DFT results

| Crystal | Case | Functional | Remark | Ta self-force constant along the softest principal axis [eV/Å²] | on-site force constant of Ta along the intermediate principal axis [eV/Å²] | on-site IFC of Ta (stiffest axis) [eV/Å²] |
|---|---|---|---|---|---|---|
| wurtzite AlN | Ta dopant on an Al site, q = +1, 1 unpaired spin | r2SCAN | the force constants are rough | 20.0 | 22.8 | 32.0 |